Simulation summary

Crystal & Case & Theory & Remark & Transition-state energy (relative to the free gas and the empty glass) [eV] & Activation barrier (from the molecule's lowest state beside the bond) [eV] \\
\hline
hydrogenated a-SiC containing 42 atom % H (Si$_{40}$C$_{44}$H$_{60}$ supercell) & reaction Si-CH3 + HBr → Si-Br + CH4 of one molecule with one Si-CH3 bond, averaged over 3 representative bonds & r2SCAN on r2SCAN+rVV10 geometries & barely checked against measurements; the glass is a bond-switching model; probably about 0.2 eV too low, to judge by coupled cluster on molecules & 1.89 & 1.44 \\